First-principles data

HfO2(001) (monoclinic, aminated, 3.8 bridging NH2 + 3.8 bridging OH per nm²), surface Hf atom (bonded to 5 O and N, and to O of the adsorbate; 1.1 Å below the adsorbate-free surface's top heavy atom) beside intact adsorbed hexafluoroacetylacetone (enol), surface coverage 0.95 nm⁻² by PBEsol ΔSCF on r2SCAN+rVV10 geometries (remark: its lab check passed, but had no case like this; the surface is metastable, as it has a lower form; at best metastable, as a reacted form is lower; a bond of the surface opens; less sure for a transition metal in a compound) -> Hf 4f7/2 chemical shift referenced to the substrate's own Hf 4f7/2 line -0.11 eV
(101)-oriented α-cristobalite SiO2 with surface concentrations of 2.4 × 10¹⁴ OSi(CH3)3/cm² and 2.4 × 10¹⁴ OH/cm², Hf atom (in a molecule with no bond to the surface; bonded to O and 11 C) of intact adsorbed Hf(MeCp)2Me(OMe), surface coverage 0.61 nm⁻² by HSE06 ΔSCF on r2SCAN+rVV10 geometries (remark: not checked against measurements; one of several forms of this termination; less sure for a transition metal in a compound) -> core-level Hf 4f7/2 binding-energy shift (relative to Hf bonded to O and 11 C in gaseous Hf(MeCp)2Me(OMe)) -0.71 eV